| formula | space group | method | density [g/cm³] | mean distance to the closest neighbouring atom [angstrom] | lattice parameter a [angstrom] | cell parameter along the b axis [angstrom] | c lattice constant [angstrom] | conventional unit cell angle β [°] |
|---|---|---|---|---|---|---|---|---|
| GeTi2O6 | C2 | DFT (PBE) | 2.673 | 1.784 | 9.521 | 5.660 | 6.098 | 91.45 |
| Hf3SnS8 | P2/m | PBE+D3(BJ) | 5.748 | 2.534 | 8.509 | 3.613 | 8.588 | 94.76 |